First-principles data

F incorporated on the O sublattice in m-hafnium oxide (on the O site with 3 Hf neighbours at a mean 2.08 Å, net spin 0 μB at charge +1 and 1 μB at charge 0) was studied in HISS (remark: such values missed their lab check), where its Franck-Condon photoionization energy for electron release from charge 0 equals 1.43 eV.
The O self-interstitial in α-quartz silica [P3₂21] (net spin 0 μB at charge 0 and 1 μB at charge -1) was studied in DD-r²SCAN (remark: a lower electronic state was found; such values missed their lab check), where its Franck-Condon photoionization energy for electron release from charge -1 equals 8.94 eV and its vertical emission energy for radiative hole capture at charge state -1 equals 1.64 eV.
A complex of a Ga-on-Zn antisite and a missing O atom in IGZO (InGaZnO₄) [P2/m] (with its cations ordered, on the O site with 3 In + 1 Zn neighbours at a mean 2.12 Å, net spin 0 μB at charge +3 and 1 μB at charge +2) was studied in HSE06 (remark: one charge is never the lowest (negative U); the pair isn't bound at some charges; such energies were too low in their lab check), where its Franck-Condon photoionization energy for electron release from charge +2 equals 1.55 eV and its vertical emission energy for radiative hole capture at charge state +2 equals 1.47 eV.